Within r2SCAN, V3GaC(110) surface (Cmcm, #63) (11.3 Å thin film) is found to have a γ_surf of 2.96 J/m^2.
Within HSE06, Sc6Zn5Si(010) surface (Cmmm, #65) (14.0 Å thin film) (remark: doubtful: it includes the strain energy of another functional's geometry) is found to have a γ_surf of 1.48 J/m^2.
The (100) surface of Cu3Ge (I4/mmm) (3.7 Å film) was studied in PET-MAD-S 1.6 (machine-learned potential), where its γ_surf equals 1.29 J/m^2.
HgTl4S2(100) surface (P-1, #2) (11.6 Å thin film) was studied in r2SCAN, where its γ_surf equals 0.20 J/m^2.
Within HSE06, YInGaN3(100) surface (P21, #4) (10.6 Å thin film) is found to have a γ_surf of 1.58 J/m^2.
YRh2Zn4(001) surface (P42/mnm, #136) (10.3 Å thin film) was studied in PBEsol, where its γ_surf equals 1.45 J/m^2.
Within r2SCAN+D3(BJ)-ATM+SOC, BaAu2InBi(100) surface (I-4m2, #119) (9.4 Å thin film) (remark: doubtful: it includes the strain energy of another functional's geometry) is found to have a γ_surf of 0.71 J/m^2.
Cs4RhO4(100) surface (I4/m, #87) (12.9 Å thin film) was studied in PBEsol (remark: not the ground state), where its γ_surf equals 0.33 J/m^2.
SrLaAu3(001) surface (Cmcm, #63) (9.1 Å thin film) was studied in WC (remark: doubtful: it includes the strain energy of another functional's geometry), where its γ_surf equals 1.16 J/m^2.
Within r2SCAN+SOC, TaRhAl2(110) surface (P4/mmm, #123) (12.4 Å thin film) is found to have a γ_surf of 2.18 J/m^2.
V7W2Mo2(100) surface (C2/m, #12) (10.8 Å thin film) was studied in HSE03 (remark: doubtful: it includes the strain energy of another functional's geometry), where its γ_surf equals 3.20 J/m^2.
Within PBEsol, the (001) surface of Ta3Nb2C5 (Immm) (15.7 Å film) is found to have a γ_surf of 3.73 J/m^2.
Within r2SCAN, Ta4In(001) surface (I4/m, #87) (5.2 Å thin film) is found to have a γ_surf of 2.52 J/m^2.
IrO3(11-20) surface (R-3c, #167) (12.0 Å thin film) was studied in r2SCAN, where its γ_surf equals 0.94 J/m^2.
D019 WIr3(0001) surface (P63/mmc, #194) (6.6 Å thin film) was studied in BLYP, where its γ_surf equals 1.86 J/m^2.
Within WC, La3P2(11-20) surface (R-3m, #166) (4.1 Å thin film) (remark: doubtful: it includes the strain energy of another functional's geometry) is found to have a γ_surf of 1.06 J/m^2.
Within rev-vdW-DF2, Mg3Ni2In2(0001) surface (R-3m, #166) (13.9 Å thin film) (remark: doubtful: it includes the strain energy of another functional's geometry) is found to have a γ_surf of 1.03 J/m^2.
Within r2SCAN+SOC, the (110) surface of ScAu (Pm-3m) (9.5 Å film) (remark: doubtful: it includes the strain energy of another functional's geometry) is found to have a γ_surf of 1.23 J/m^2.
Within HSEsol, the (001) surface of V11Pt (Immm) (6.2 Å film) (remark: doubtful: it includes the strain energy of another functional's geometry) is found to have a γ_surf of 3.49 J/m^2.
Within r2SCAN+D4, AgCu9(100) surface (C2/m, #12) (12.1 Å thin film) (remark: doubtful: it includes the strain energy of another functional's geometry) is found to have a γ_surf of 2.11 J/m^2.
Sc4AsTe3(100) surface (I4/mmm, #139) (5.7 Å thin film) was studied in LDA (remark: doubtful: it includes the strain energy of another functional's geometry), where its γ_surf equals 0.56 J/m^2.
The (110) surface of Rh5Pd (P4/mmm) (3.8 Å film) was studied in r2SCAN, where its γ_surf equals 2.48 J/m^2.
ordered PbS0.8Se0.2(110) surface (I4/m, #87) (13.3 Å thin film) was studied in AM05 (remark: doubtful: it includes the strain energy of another functional's geometry), where its γ_surf equals 0.35 J/m^2.
Within PBEsol, BaTiF6(11-20) surface (R-3m, #166) (7.4 Å thin film) is found to have a γ_surf of 0.16 J/m^2.
The (001) surface of NiV2S4 (C2/m) (10.4 Å film) was studied in PBEsol, where its γ_surf equals 1.80 J/m^2.
Within HSE06, the (010) surface of VMoO5 (Cm) (9.3 Å film) (remark: doubtful: it includes the strain energy of another functional's geometry) is found to have a γ_surf of 0.75 J/m^2.
The (100) surface of AlZrTaO6 (P42nm) (7.0 Å film) was studied in LDA (remark: doubtful: it includes the strain energy of another functional's geometry), where its γ_surf equals 1.66 J/m^2.
Within PBEsol, MnFe2PdNi2(110) surface (P4mm, #99) (3.7 Å thin film) is found to have a γ_surf of 2.25 J/m^2.
YRhNiB2C(100) surface (I-4m2, #119) (3.6 Å thin film) was studied in HSE06 (remark: doubtful: it includes the strain energy of another functional's geometry), where its γ_surf equals 2.20 J/m^2.
Ca3STe2(11-20) surface (P-3m1, #164) (4.3 Å thin film) was studied in HSE06, where its γ_surf equals 0.53 J/m^2.
ordered Mg0.8Zn0.2In(001) surface (P-1, #2) (13.5 Å thin film) was studied in r2SCAN, where its γ_surf equals 0.62 J/m^2.
Within r2SCAN+SOC, Pt4Pd3(010) surface (Immm, #71) (5.9 Å thin film) (remark: doubtful: it includes the strain energy of another functional's geometry) is found to have a γ_surf of 1.93 J/m^2.